Computed values

tetragonal YScSb (100) (space group P4/nmm), 10.7 Å thin film / LDA / electron work function 3.7 eV
MgSc3Au2 (space group P4/mmm), (101) surface, 13.0 Å film / HISS / electron work function 3.7 eV